Calculated properties

crystal & symmetry & case & method & remark & result \\
\hline
clean platinum (111) surface & - & ordered monolayer of the phosphonic acid C12H11O3P (R-PO(OH)2 → RPO3H* + ½ H2, R = biphenyl-4-yl), molecular coverage 5 nm⁻², 2 per periodic cell & optB88-vdW on rev-vdW-DF2 geometries & not checked against measurements; noisy by about 0.05 eV & substrate workfunction (WF) before SAM deposition 5.98 eV \\
elementary step HCOOH* → HCOO* + H* on CH2CHCH2-covered Rh(111) with 3.0 preadsorbed CH2CHCH2 per nm² & - & slab area 1.01 × 10⁻¹⁴ cm² per cell & RPBE//rev-vdW-DF2 & the reactant is unbound in this method, so this means little & activation energy (Ea) relative to the adsorbed reactant state 0.26 eV \\
rutile GeO2 & P42/mnm & interstitial Au & r2SCAN with HSE06 band edges & a lower state may be missing; spin-orbit coupling matters here, and is left out; less sure for a partly filled d or f shell; a charge may not be stable; an unsure finite-size correction; the host's gap may be too narrow & trap level Et − Ev (5+/4+) 0.14 eV; trap depth Ec − Et (5+/4+) 3.61 eV \\
hydroxylated (010) face of beta-Ga2O3 bearing 5.8 terminal and 5.8 bridging OH groups per square nanometer & - & surface O atom (bonded to 2 Ga, and to Al of the adsorbate; 1.8 Å below the adsorbate-free surface's top heavy atom) beside the adsorbed product of the step O-H* + AlCl3 → O-AlCl2* + HCl, adsorbate coverage of 0.73 per nm² & PBEsol ΔSCF on r2SCAN+rVV10 geometries & its lab check passed, but had no case like this; the product may have lower forms & binding energy Eb of the oxygen 1s level with respect to the vacuum level of the surface without adsorbates (calibrated to one measured line) 535.79 eV; ΔEB(O 1s) relative to the substrate line 0.01 eV \\
amorphous ternary oxide containing gallium and zinc in a mole ratio of 5 to 1 & - & Ga atom (bonded to 5 O at 1.93 to 1.99 Å), quenched, defect-free, sample ID 4 & LAK on r2SCAN geometries & such values missed their lab check; a learned potential made the glass & C_Q(⁷¹Ga) 23.0 MHz \\
amorphous In-Ga-Zn-O (In:Ga:Zn = 5:1:6) & - & In atom (bonded to 5 O at 2.06 to 2.19 Å), quenched, defect-free, sample ID 5 & r2SCAN with semicore states & such values missed their lab check, which had only other elements; a learned potential made the glass & quadrupole coupling constant C_Q of ¹¹⁵In 312 MHz \\
bare α-Al2O3(0001) & - & C atom (bonded to 3 H and O; one of 4 alike) of intact adsorbed Ti(OMe)4, coverage 0.73 per nm² & PBEsol ΔSCF on r2SCAN+rVV10 geometries & its lab check passed, but had no case like this & binding energy Eb of the carbon 1s level with respect to the vacuum level of the surface without adsorbates (calibrated to one measured line) 291.66 eV \\
anatase TiO2(101) covered with 10.3 F per nm² & - & reaction Ti(HCOO)3* + F* + HCOOH(g) → Ti(HCOO)4* + HF(g) at a top Ti atom (originally bonded to 4 O and 2 F), periodic surface cell, 1.16 nm² in area & ωB97M-V//r2SCAN+rVV10 & not checked against measurements & ligand-uptake reaction energy 0.22 eV \\
near-interface Zn_Si in an a-SiO2/a-InGaZnO4 stack & - & 4-coordinated site (all O) in amorphous SiO2, 1.0 Å away from interface 1 & HISS & one site in one model; a metastable level in HSE06; includes a wider rearrangement of the stack; involves a charge at which the stack's own anions bond to each other; not converged with the cell's size; the same calculation in HSE06 missed its lab check & Fermi level above the amorphous InGaZnO4 VBM at which charge states +1 and 0 have equal formation energy 3.48 eV \\
hexagonal La2O3 & - & Si–F complex (Si_La–F_O), charge +1, spin 1/2, on the O site with 6 La at a mean 2.73 Å, about C1 symmetry, nucleus: Si with 4 O at 1.65 to 1.68 Å, part of the defect, 3.97 Å from the atom with the most spin & DD-PBE0 on HSE06 geometries & this charge is never the stable one; the cell is far too small for this state & N↑ − N↓ in the atom's Voronoi cell 0.004 electrons \\
a-WO3 & - & reaction W-O + HBr → W-Br + H-O of one molecule with one W-O bond, at one 1.7 Å bond picked for a low transition state, with the attacked W bonded to 4 O, and the leaving O to 1 W, in the product & r2SCAN+rVV10 & a learned potential made the glass; other bonds change too; its cells are open ones, with large voids; the molecule splits at another bond first; the attacked bond doesn't fully break & d(W–O) between the attacked and leaving atoms 1.84 Å; distance between the attacked W and the Br of the molecule 2.88 Å; d(Br_molecule–H_transferred) 4.16 Å; distance between the leaving-group oxygen and the transferring hydrogen 0.98 Å \\
bare Cu(100) surface & - & Cl atom (in Cl5Si2; bonded to Si, and to Cu of the surface; Cl-Si 2.09 Å, Cl-surface Cu 2.60 Å) of reacted Si2Cl6 (split into Cl5Si2 (on Cu) and Cl (on Cu)), adsorbate coverage of 0.99 per nm² & PBEsol ΔSCF on r2SCAN+rVV10 geometries & its lab check passed, but had no case like this; other products may be lower & Cl 2p3/2 core-level binding energy (CLBE, Fermi-level reference, aligned to one measured peak) 199.81 eV \\
Cl-doped 2H-WS2 (P63/mmc) with 1.56% of S sites substituted (5.7×10²⁰ cm⁻³) & - & bulk layered, fixed cell of the undoped crystal (r2SCAN+rVV10), periodic neutral dopants, mirror-only m site, SOC excluded & TASK on r2SCAN+rVV10 geometries & not checked against measurements; another form is close in energy, and other methods may prefer it & dopant-induced VB edge shift (host-core reference) -0.013 eV; Bloch spectral weight of the VB edge 99 %; percentage contribution of chlorine to the valence band maximum (VBM) 0.2 %; Ev(minority spin) − Ev(majority spin) 0.019 eV; change in CBM energy due to doping, with the host atom cores as reference -0.044 eV; Bloch character retained by the conduction band edge 72 % \\
SiH2Cl adsorbed on Si-terminated tetragonal MoSi2(112) precovered with 8.1 Cl per nm² & - & 1.24 nm² cell & r2SCAN+rVV10//rev-vdW-DF2 & the same calculation in rev-vdW-DF2 missed its lab check on clean surfaces; the surface itself rearranges; the layer rearranges into a higher form than its reference, and a lower one may exist; the layer has a lower arrangement that the search missed; may include a further rebuilding of the surface & formation energy (gas-phase references: SiH4, HCl, H2) -0.50 eV \\
trigonal Ta2N & P-3m1 & substrate-free layer, 1.24 nm thick, parallel to the (10-10) plane, 14-layer slab, Ta-terminated on both sides, outermost Ta–Ta interlayer spacing 0.89 Å before relaxation & r²SCAN & not checked against measurements; magnetic here, unlike the bulk, perhaps spuriously & per-atom excess energy E_exc vs. bulk (0 K, extra atoms vs. Ta metal) 0.366 eV/atom; surface energy per nominal area at 0 K (excess atoms referenced to Ta metal) 2.73 J/m2 \\
thermal ALD of Ni2Al3 on Al-terminated Ni2Al3(10-11) from Ni(EtCp)2, then Al(CH3CH(CH2)CH3)3 & - & doses: 10 Pa for 2 s then 100 Pa for 10 s, with 5 s purges & a mean-field microkinetic model on r2SCAN+rVV10//rev-vdW-DF2 (worse than guessing on published processes) & this model missed its lab check; the model has no sink for the precursor's carbon, so any that stays limits growth; the cycles deposit an excess of the co-reactant's metal, with solid C favoured; the co-reactant alone keeps depositing its own metal & net GPC (Al, 200 °C) 280 atoms/nm²; net GPC (Ni, 200 °C) 0.022 atoms/nm² \\
amorphous HfO2 with one added Ga atom & - & ground-state site in each structural model, averaged over models & PBEsol on r2SCAN geometries & not checked against measurements; a learned potential made the glass; this method may prefer other sites & trap level Et − Ev (3+/1+) 2.48 eV \\
bare GaAs(110) & - & Al atom (bonded to 2 C and Cl, and to As of the surface) of intact adsorbed AlMe2Cl, coverage 0.74 per nm² & r2SCAN ΔSCF on r2SCAN+rVV10 geometries & its lab check passed, but had no case like this; its calibration, in a metal, may not carry over & binding energy Eb of the aluminum 2p3/2 level with respect to the vacuum level of the surface without adsorbates (calibrated to one measured line) 78.14 eV \\
hexagonal GaN & - & vacancy–Zn complex (V_Ga–Zn_Ga), spin magnetic moments of 1 and 0 μB in charge states +1 and 0, respectively & r²SCAN & the same atoms are lower as another defect; such barriers missed their lab check, and real ones can be far lower & electron capture barrier Eb (classical, CCD, initial charge state q = +1) 0.68 eV; electron capture barrier from Marcus theory (initial charge state +1) 0.95 eV; Marcus activation energy for hole capture by the defect in charge state 0 0.02 eV \\
alpha-quartz SiO2 & P3_221 & Na–Zr complex (Na_i–Zr_Si), charge 0, spin 1/2, about C1 symmetry, nucleus: Zr with 4 O at 1.97 to 2.06 Å, part of the defect and with the most spin & HSE06 & hardly checked against measurements for such a metal; this charge is never the stable one; much of the isotropic part may be the PAW potential's error; the isotropic part is numerically unsure by about 3 MHz; the orbital term is left out, and may be large; the isotropic part lacks core polarization & isotropic component of the ⁹¹Zr hyperfine tensor -170 MHz \\
•Si≡Si_2O defect in the near-interface region of HfO2/SiO2 on (001)-oriented Si (structural model 2) & - & 0.5 Å into the Si from interface 1, the upper (001) face of Si against SiO2, total charge -1, reaction: Si-H + H in a bond of the channel → bare Si + H2 & HISS & one path at one site in one model; the bonds that change differ from those named; an end point may not be fully relaxed; the products have a lower arrangement; the same calculation in HSE06 missed its lab check & energy of the final state relative to the neutral dangling bond alone, H2 in the gas and an electron at the conduction edge of Si 0.13 eV \\
an O vacancy with 2 Y in place of 2 Hf beside it near the interface of monoclinic HfO2(001) on amorphous SiO2 & - & 0.7 Å into the monoclinic HfO2 from interface 1 & HSE06 & one site in one model & net spin magnetic moment in charge state 0 0.00 Bohr magnetons \\
cubic GaP & - & P vacancy, spin magnetic moments of 0 and 1 μB in charge states +3 and +2, respectively & HISS & one charge is never the lowest (negative U); this method missed its lab check & trap level Et − Ev (3+/2+) 0.47 eV; trap depth Ec − Et (3+/2+) 2.07 eV \\
amorphous In-Ga-Zn-O (In:Ga:Zn = 3:2:1) & - & O atom (bonded to 1 In, 1 Ga and 1 Zn at 1.82 to 2.13 Å), quenched, defect-free, sample ID 8 & LAK on r2SCAN geometries & such values missed their lab check; a learned potential made the glass & ¹⁷O quadrupolar coupling constant C_Q 2.92 MHz \\